Simulation summary

Q: What does DFT-PBE give for delta-Pd$_2$Al$_3$ (0001) (P$\bar{3}$m1) (20.9 Å film)?
A: The electron work function is 4.23 eV.